Calculated properties

formula	symmetry	case	method	remark	result
4H-silicon carbide	P6_3mc	Al-on-Si substitution next to Si on the C site, minimum-energy configuration at every charge state	HSE06	not checked against measurements	relaxation volume at charge +1, Fermi level at the top of the valence band 14.8 Å^3; charge-state +1 relaxation volume, Fermi level pinned to the conduction band edge 15.2 Å^3; ∂E^f/∂ε_biax, (001) plane, tensile ε > 0, q = +1, EF = VBM -649 meV/%; strain coefficient of the formation energy for uniaxial stress along [100], tension positive, charge state q = +1, EF = VBM -257 meV/%
monoclinic HfO2	P21/c	Nb on Hf's site, in its lowest form at each charge	r²SCAN	not checked against measurements	relaxation volume at charge -1, Fermi level at the top of the valence band 3.0 Å^3; charge-state -1 relaxation volume, Fermi level pinned to the conduction band edge 2.1 Å^3
GaN (gallium nitride)	-	Li-on-Ga substitution next to a Mg-on-Ga substitution, minimum-energy configuration at every charge state	HSE06	the pair may not be bound; not checked against measurements	relaxation volume at charge -2, Fermi level at the top of the valence band 5.6 Å^3; charge-state -2 relaxation volume, Fermi level pinned to the conduction band edge -6.6 Å^3; ∂E^f/∂ε_biax, (001) plane, tensile ε > 0, q = -2, EF = VBM -121 meV/%; dE_f/dε for uniaxial stress ∥ [100] (ε > 0 in tension, q = -2, EF = E_VBM, min. over orientations) -42 meV/%; upper limit over orientations of the formation energy vs. tensile strain slope, uniaxial stress along [100], charge -2, Fermi energy at the valence band edge -39 meV/%